Compound & System & Method & Remark & Result \\
\hline
gaseous Al(OAc)3 & name: tris(acetato)aluminium & ωB97X-D3(BJ) & - & zero-point energy correction 4.311 eV \\
gaseous ReO2(NMe2)⁺ & doublet, cation of: (dimethylamido)dioxorhenium & ωB97X-D3(BJ) & - & zero-point energy correction 2.437 eV \\
gaseous ZnMe(hmds)⁻ & doublet, anion of: (bis(trimethylsilyl)amido)(methyl)zinc & ωB97X-D3(BJ) & the ion is at best metastable & zero-point energy correction 7.157 eV \\
gaseous Ta(NtBu)(NEt2)3⁺ & doublet, cation of: (tert-butylimido)tris(diethylamido)tantalum (TBTDET) & ωB97X-D3(BJ) & - & zero-point energy correction 14.911 eV \\
gaseous AuI2 & name: gold diiodide & ωB97X-D3(BJ) & - & zero-point energy correction 0.032 eV \\
gaseous Al(Me-amd)⁺ & doublet, cation of: (N,N'-dimethylacetamidinato)aluminium & ωB97X-D3(BJ) & - & zero-point energy correction 3.624 eV \\
gaseous AlBr & name: aluminium monobromide & ωB97X-D3(BJ) & - & zero-point energy correction 0.024 eV; harmonic vibrational frequency 389 1/cm \\
gaseous ZnEt2(NCMe) & name: (acetonitrile)diethylzinc & ωB97X-D3(BJ) & - & zero-point energy correction 4.784 eV \\
gaseous Ga(NEt2) & name: (diethylamido)gallium & ωB97X-D3(BJ) & - & zero-point energy correction 3.777 eV \\
gaseous GaCl2(OPh)⁺ & doublet, cation of: dichloro(phenoxo)gallium & ωB97X-D3(BJ) & - & zero-point energy correction 2.658 eV \\
gaseous AlH2(tBu) & name: (tert-butyl)dihydridoaluminium & ωB97X-D3(BJ) & - & zero-point energy correction 3.650 eV \\
gaseous Nb(NtBu)F2 & name: (tert-butylimido)difluoroniobium & ωB97X-D3(BJ) & - & zero-point energy correction 3.566 eV \\
gaseous Bi(OH)3 & name: trihydroxobismuth & ωB97X-D3(BJ) & - & zero-point energy correction 1.067 eV; lowest vibrational frequency in the harmonic approximation 142 1/cm; harmonic wavenumber of the highest-frequency mode 3862 1/cm \\
gaseous Ge(OH)(OiPr)⁻ & doublet, anion of: hydroxo(isopropoxo)germanium & ωB97X-D3(BJ) & - & zero-point energy correction 3.001 eV \\
gaseous P4⁺ & doublet, cation of: tetraphosphorus & ωB97X-D3(BJ) & - & zero-point energy correction 0.170 eV \\
gaseous N2F4⁺ & doublet, cation of: tetrafluorohydrazine & ωB97X-D3(BJ) & - & zero-point energy correction 0.475 eV; lowest vibrational frequency in the harmonic approximation 49 1/cm; harmonic wavenumber of the highest-frequency mode 1262 1/cm \\
gaseous SnMe(OH)3⁺ & doublet, cation of: trihydroxo(methyl)tin & ωB97X-D3(BJ) & - & zero-point energy correction 2.016 eV \\
gaseous PO2Cl & name: chlorodioxophosphorus & ωB97X-D3(BJ) & - & zero-point energy correction 0.275 eV \\
gaseous SiFBrI⁻ & singlet, anion of: bromofluoroiodosilyl radical & ωB97X-D3(BJ) & - & zero-point energy correction 0.115 eV \\
gaseous GeCl3(OCH2CF3)⁺ & doublet, cation of: trichloro(2,2,2-trifluoroethoxy)germane & ωB97X-D3(BJ) & - & zero-point energy correction 1.374 eV \\
gaseous HfEtCl2⁺ & singlet, rearranged, cation of: dichloro(ethyl)hafnium & ωB97X-D3(BJ) & - & zero-point energy correction 1.794 eV \\
gaseous InMeCl⁻ & singlet, anion of: chloro(methyl)indium & ωB97X-D3(BJ) & - & zero-point energy correction 0.934 eV; lowest vibrational frequency in the harmonic approximation 70 1/cm; harmonic wavenumber of the highest-frequency mode 3092 1/cm \\
gaseous ZrCl3(OSiH3)⁺ & doublet, cation of: trichloro(siloxo)zirconium & ωB97X-D3(BJ) & - & zero-point energy correction 0.909 eV \\
gaseous Ru(allyl)Br(CO)3 & name: (allyl)bromotricarbonylruthenium & ωB97X-D3(BJ) & - & zero-point energy correction 2.716 eV \\
gaseous Ga(NCO)3 & name: tris(isocyanato)gallium & ωB97X-D3(BJ) & - & zero-point energy correction 1.112 eV \\
gaseous NiCl(OH)⁺ & quartet, cation of: chloro(hydroxo)nickel & ωB97X-D3(BJ) & - & zero-point energy correction 0.341 eV \\
gaseous Se(SiMe3)Cl⁺ & doublet, cation of: chloro(trimethylsilyl)selenium & ωB97X-D3(BJ) & - & zero-point energy correction 3.097 eV \\
gaseous Cu(acac)(CNMe)⁻ & doublet, anion of: (acetylacetonato)(methyl isocyanide)copper & ωB97X-D3(BJ) & the ion is at best metastable & zero-point energy correction 4.277 eV \\
gaseous AlMe2(SiMe3) & name: dimethyl(trimethylsilyl)aluminium & ωB97X-D3(BJ) & - & zero-point energy correction 4.974 eV \\
gaseous BH2(vinyl)⁻ & doublet, anion of: vinylborane & ωB97X-D3(BJ) & - & zero-point energy correction 1.610 eV; lowest vibrational frequency in the harmonic approximation 355 1/cm; harmonic wavenumber of the highest-frequency mode 3176 1/cm \\
gaseous CuF(OH) & name: fluoro(hydroxo)copper & ωB97X-D3(BJ) & - & zero-point energy correction 0.384 eV \\
gaseous MoCl3(NEt2)⁺ & doublet, cation of: trichloro(diethylamido)molybdenum & ωB97X-D3(BJ) & - & zero-point energy correction 3.940 eV \\